{"compound": "elementary step *HF → *F + *H on the Si-terminated (10-12) surface of NbSi2", "method": "harmonic transition-state theory on rev-vdW-DF2", "remark": "this method missed its lab check on barriers", "log10 of the forward rate constant in s⁻¹ (200 °C)": 11.2, "log10 of the forward rate constant in s⁻¹ (300 °C)": 11.2, "log10 of the forward rate constant in s⁻¹ (400 °C)": 11.2, "log10 of the backward rate constant in s⁻¹ (300 °C, per site at unit coverages)": -0.6, "log10 of the reaction probability per collision from the gas (300 °C)": -1.0}